When the HfIn (010) surface (Pnma, #62) (8.2 Å slab) is calculated with DFT (PBE) (remark: doubtful: it includes the strain energy of another functional's geometry), the specific surface energy is 1.3 J/m^2. When the Al4TaTi (010) surface (Amm2, #38) (7.8 Å slab) is calculated with DFT (PBE) (remark: doubtful: it includes the strain energy of another functional's geometry), the specific surface energy is 1.8 J/m^2. When the (001) surface of rock-salt AgBr (Fm-3m) (11.7 Å film) is calculated with r2SCAN meta-GGA (remark: doubtful: it includes the strain energy of another functional's geometry), the specific surface energy is 0.2 J/m^2. We ran DFT (PBE) on the MgO2Zn (11-20) surface (P3m1, #156) (6.6 Å slab) and found that its specific surface energy is 1.1 J/m^2. When the orthorhombic iridium monosilicide (001) surface (6.3 Å slab) is calculated with PET-OMat-S (machine-learned potential), the specific surface energy is 1.9 J/m^2. When the (110) surface of zinc-blende CdSe (F-43m) (6.4 Å film) is calculated with SevenNet-0+D3(BJ) (machine-learned potential), the specific surface energy is 0.5 J/m^2. We ran rSCAN on the (110) surface of BeCo (Pm-3m) (7.3 Å film) (remark: doubtful: it includes the strain energy of another functional's geometry) and found that its specific surface energy is 2.7 J/m^2. We ran DFT (PBE) on the Rh3Si2 (0001) surface (P-3m1, #164) (20.2 Å slab) (remark: doubtful: it includes the strain energy of another functional's geometry) and found that its specific surface energy is 1.7 J/m^2. When the (11-20) surface of Si2CGe (P3m1) (6.8 Å film) is calculated with DFT (PBEsol), the specific surface energy is 0.5 J/m^2. When the SSeTi2 (100) surface (Imm2, #44) (4.9 Å slab) is calculated with rev-vdW-DF2 (remark: doubtful: it includes the strain energy of another functional's geometry), the specific surface energy is 1.5 J/m^2. We ran DFT (PBEsol) on the AgCl2Li (110) surface (P4/mmm, #123) (13.3 Å slab) and found that its specific surface energy is 0.2 J/m^2. We ran DFT (PBEsol) on the MoN2W (100) surface (Imm2, #44) (8.5 Å slab) and found that its specific surface energy is 2.2 J/m^2. We ran DFT (PBE) on the AuYZn4 (11-20) surface (P6/mmm, #191) (6.6 Å slab) and found that its specific surface energy is 1.0 J/m^2. When the Ge2Si4Ta2Ti (001) surface (C222, #21) (13.4 Å slab) is calculated with PET-MAD-S 1.6 (machine-learned potential), the specific surface energy is 2.4 J/m^2. We ran DFT-LDA on the AlInP2 (100) surface (P-4m2, #115) (10.0 Å slab) (remark: doubtful: it includes the strain energy of another functional's geometry) and found that its specific surface energy is 0.9 J/m^2. When the As2Ga2InSb (11-20) surface (P3m1, #156) (6.4 Å slab) is calculated with r²SCAN+D3(BJ) (remark: doubtful: it includes the strain energy of another functional's geometry), the specific surface energy is 0.6 J/m^2. We ran DFT (PBEsol) on the L10 AgAu (101) surface (9.6 Å slab) (remark: doubtful: it includes the strain energy of another functional's geometry) and found that its specific surface energy is 1.1 J/m^2. When the GeN4Si2 (010) surface (P21/m, #11) (5.9 Å slab) is calculated with PET-OMat-S (machine-learned potential), the specific surface energy is 2.3 J/m^2. We ran SevenNet-l3i5 (machine-learned potential) on the (100) surface of LaFeSi (P4/nmm) (10.1 Å film) and found that its specific surface energy is 1.0 J/m^2. When the (11-20) surface of ferroelectric LiNbO3 (R3c) (10.1 Å film) is calculated with PET-OMAD-S (machine-learned potential), the specific surface energy is 1.1 J/m^2. When the (0001) surface of Lu2O3 (P-3m1) (11.3 Å film) is calculated with r2SCAN meta-GGA (remark: doubtful: it includes the strain energy of another functional's geometry), the specific surface energy is 0.9 J/m^2. When the (010) surface of GeSiN2O (Cm) (4.5 Å film) is calculated with DFT (PBE), the specific surface energy is 1.9 J/m^2. We ran PET-OMAD-S (machine-learned potential) on the HfN2Zr (11-20) surface (P-6m2, #187) (7.9 Å slab) and found that its specific surface energy is 2.5 J/m^2. When the (010) surface plane of nisbite (nickel diantimonide) (6.4 Å slab) is calculated with DFT-LDA, the specific surface energy is 1.2 J/m^2. When the (100) surface of RuCuAl4 (I422) (12.0 Å film) is calculated with DFT (PBE), the specific surface energy is 1.6 J/m^2. When the (10-10) surface plane of ZnGeN2 (zinc germanium nitride) (R-3m, #166) (5.2 Å slab) is calculated with DFT (PBE), the specific surface energy is 1.0 J/m^2. We ran DFT (PBEsol) on the Al2Ga3N6Sc (10-10) surface (P31m, #157) (9.8 Å slab) (remark: doubtful: it includes the strain energy of another functional's geometry) and found that its specific surface energy is 2.1 J/m^2. When the C3Nb2Ta (001) surface (I4/mmm, #139) (6.7 Å slab) is calculated with PET-OMat-S (machine-learned potential), the specific surface energy is 1.2 J/m^2. When the (100) surface of alpha-ZrSi (Pnma) (6.9 Å film) is calculated with r2SCAN meta-GGA (remark: doubtful: it includes the strain energy of another functional's geometry), the specific surface energy is 2.4 J/m^2. When the (0001) surface of beta-Sn3N4 (P63/m) (3.5 Å film) is calculated with DFT (PBE), the specific surface energy is 0.8 J/m^2. We ran PBE+rVV10L on the bcc iron (111) surface (Im-3m, #229) (8.9 Å slab) (remark: doubtful: it includes the strain energy of another functional's geometry) and found that its specific surface energy is 3.2 J/m^2. In the lab, Fe (Im-3m) shows a mean surface energy of 2.1 J/m² (generally measured just below the melting point). We ran SevenNet-0 (machine-learned potential) on the (100) surface of HgMg4Te5 (I-4) (5.1 Å film) and found that its specific surface energy is 0.4 J/m^2.